Simulation summary

1. Hf₃NiAl₂N (space group Fd3̄m, No. 227): r²SCAN Ni quadrupolar coupling magnitude 10.3 MHz, highest pure quadrupole resonance frequency of nickel 5.14 MHz, EFG Vzz (Al) -0.22 ×10²¹ V/m², EFG asymmetry (Al) 0.00, Al quadrupolar coupling magnitude 0.783 MHz, highest pure quadrupole resonance frequency of aluminum 0.235 MHz